{"compound": "beta-Ga2O3", "system": "substitutional N on the O site, O site, CN = 3 (Ga), d_avg = 1.87 Å, M = 0 μB (q = +1), 1 μB (q = 0)", "method": "HISS", "remark": "a lower electronic state was found; one vibration describes it poorly; the host also self-traps holes; such barriers missed their lab check, and real ones can be far lower", "classical h⁺ capture barrier (CCD curve crossing, q_initial = 0) [eV]": 0.11}
{"compound": "InGaZnO4", "space_group": "P2/m, no. 10", "system": "substitutional vanadium on the Ga site, cation-ordered cell, M = 1 μB at charge +1, M = 2 μB at charge 0", "method": "HISS", "remark": "the carrier changes its orbital on the way; from an extrapolated curve; such barriers missed their lab check, and real ones can be far lower", "classical h⁺ capture barrier (CCD curve crossing, q_initial = 0) [eV]": 0.27}
{"compound": "Si", "system": "substitutional Nb dopant, μ_tot(q = 0) = 1 μB, μ_tot(q = -1) = 2 μB", "method": "HISS", "remark": "such barriers missed their lab check, and real ones can be far lower", "height of the crossing point above the initial-state minimum in the configuration coordinate diagram, electron capture at q = 0 [eV]": 2.05, "Marcus barrier height for electron trapping at the defect with charge 0 [eV]": 2.09}
{"compound": "AlN", "system": "complex of substitutional Y on the Al site and a missing Al atom, spin-polarized, total moment 2 μB at charge state -1 and 1 μB at charge state -2, not the lowest-energy structure but a metastable one at charge state -1", "method": "DD-r2SCAN", "remark": "the carrier changes its orbital on the way; from an extrapolated curve; such barriers missed their lab check, and real ones can be far lower", "classical h⁺ capture barrier (CCD curve crossing, q_initial = -2) [eV]": 1.28}
{"compound": "4H-SiC", "system": "N in an interstitial position, spin-polarized, total moment 1 μB at charge state 0 and 0 μB at charge state -1, not the lowest-energy structure but a metastable one at charge state 0", "method": "DD-r2SCAN", "remark": "the carrier changes its orbital on the way; the carrier moves to other atoms on the way, and a lower barrier may exist; such barriers missed their lab check, and real ones can be far lower", "classical h⁺ capture barrier (CCD curve crossing, q_initial = -1) [eV]": 0.83, "Marcus barrier for hole capture in charge state -1 [eV]": 0.10}
{"compound": "m-ZrO2", "system": "substitutional Te on the O site, oxygen site having 4 zirconium neighbours, mean distance 2.21 Å, excess of spin-up over spin-down worth 1 μB at charge +3 and 0 μB at charge +2, charge +2 relaxed to a metastable form", "method": "r²SCAN", "remark": "it has rearranged away from the named sites; one charge is never the lowest (negative U); the host also self-traps holes; such barriers missed their lab check, and real ones can be far lower", "classical h⁺ capture barrier (CCD curve crossing, q_initial = +2) [eV]": 0.15, "Marcus barrier for hole capture in charge state +2 [eV]": 0.08}
{"compound": "monoclinic HfO2", "space_group": "P21/c, no. 14", "system": "complex of substitutional F on the O site and a missing O atom, first O site 4-coordinate by Hf, mean 2.20 Å, second O site 3-coordinate by Hf, mean 2.08 Å, spin-only moments 0 μB (charge +1) and 1 μB (charge 0)", "method": "DD-r2SCAN", "remark": "from an extrapolated curve; such barriers missed their lab check, and real ones can be far lower", "height of the crossing point above the initial-state minimum in the configuration coordinate diagram, electron capture at q = +1 [eV]": 0.03}
{"compound": "α-Al2O3", "space_group": "R-3c, no. 167", "system": "substitutional Fe on the Al site, spin-polarized, total moment 4 μB at charge state +1 and 5 μB at charge state 0, not the lowest-energy structure but a metastable one at charge state +1", "method": "HSE06", "remark": "the carrier changes its orbital on the way; from an extrapolated curve; such barriers missed their lab check, and real ones can be far lower", "classical h⁺ capture barrier (CCD curve crossing, q_initial = 0) [eV]": 0.00}
{"compound": "β-Si3N4", "system": "complex of substitutional B on the Si site and H in an interstitial position, spin-polarized, total moment 0 μB at charge state 0 and 1 μB at charge state -1, not the lowest-energy structure but a metastable one at charge state 0", "method": "r²SCAN", "remark": "a lower electronic state was found; one charge is never the lowest (negative U); one vibration describes it poorly; such barriers missed their lab check, and real ones can be far lower", "classical h⁺ capture barrier (CCD curve crossing, q_initial = -1) [eV]": 0.02}
{"compound": "GaN", "system": "substitutional Cu on the Ga site, μ_tot(q = -1) = 1 μB, μ_tot(q = -2) = 0 μB", "method": "HSE06", "remark": "from an extrapolated curve; such barriers missed their lab check, and real ones can be far lower", "classical h⁺ capture barrier (CCD curve crossing, q_initial = -2) [eV]": 2.47}
{"compound": "α-quartz SiO2", "space_group": "P3221, no. 154", "system": "substitutional F on the O site, spin-polarized, total moment 1 μB at charge state 0 and 0 μB at charge state -1, not the lowest-energy structure but a metastable one at charge state -1", "method": "HSE06", "remark": "one charge is never the lowest (negative U); such barriers missed their lab check, and real ones can be far lower", "height of the crossing point above the initial-state minimum in the configuration coordinate diagram, electron capture at q = 0 [eV]": 0.01, "Marcus barrier height for electron trapping at the defect with charge 0 [eV]": 0.01}
{"compound": "ordered Hf0.5Zr0.5O2", "space_group": "Pc, no. 7", "system": "substitutional Mn on the Hf site, μ_tot(q = +1) = 2 μB, μ_tot(q = 0) = 3 μB", "method": "r²SCAN", "remark": "the spin is unsure; may be a broken-symmetry spin state; the host also self-traps holes; from an extrapolated curve; such barriers missed their lab check, and real ones can be far lower", "classical h⁺ capture barrier (CCD curve crossing, q_initial = 0) [eV]": 0.13, "Marcus barrier for hole capture in charge state 0 [eV]": 0.14}
{"compound": "HfSiO4", "space_group": "I41/amd", "system": "vacancy of Si, net spin 2 μB at charge 0 and 1 μB at charge -1", "method": "DD-r2SCAN", "remark": "the same atoms are lower as another defect; from an extrapolated curve; such barriers missed their lab check, and real ones can be far lower", "height of the crossing point above the initial-state minimum in the configuration coordinate diagram, electron capture at q = 0 [eV]": 2.29, "classical h⁺ capture barrier (CCD curve crossing, q_initial = -1) [eV]": 0.77}
{"compound": "MgO", "system": "substitutional P on the O site, μ_tot(q = 0) = 1 μB, μ_tot(q = -1) = 0 μB", "method": "DD-r2SCAN", "remark": "the carrier changes its orbital on the way; such barriers missed their lab check, and real ones can be far lower", "height of the crossing point above the initial-state minimum in the configuration coordinate diagram, electron capture at q = 0 [eV]": 2.22, "Marcus barrier height for electron trapping at the defect with charge 0 [eV]": 2.27, "Marcus barrier for hole capture in charge state -1 [eV]": 2.16}
{"compound": "C", "space_group": "Fd-3m, no. 227", "system": "substitutional Be dopant, μ_tot(q = +1) = 3 μB, μ_tot(q = 0) = 2 μB", "method": "HISS", "remark": "the spin is unsure; such barriers missed their lab check, and real ones can be far lower", "classical h⁺ capture barrier (CCD curve crossing, q_initial = 0) [eV]": 0.00, "Marcus barrier for hole capture in charge state 0 [eV]": 0.01}